Computed values

romarchite (tin monoxide), +1.6% biaxial strain in the (001) plane, other dimensions held
functional: LDA
remark: doubtful: the gap is so narrow that the bands may be crossed or inverted
theoretical band gap: 0.11 eV
experiment: unstrained SnO (P4/nmm): band gap 0.7 eV (indirect, approximate)

Hf4ZrC5 [I4/mmm], +0.75% biaxial strain in the (001) plane
functional: PET-OMat-S (machine-learned potential)
ΔE vs. the undeformed cell: 2.328 meV atom⁻¹
⟨σ_∥⟩ (tension positive): 3.878 GPa

Ba2ZrPbO6 [P4/mmm]
functional: SevenNet-l3i5 (machine-learned potential)
elastic constant C44: 67.66 GPa

Ga2AsSb [P3m1], on the lattice of Al2AsSb
functional: PBEsol
bulk modulus K: 54 GPa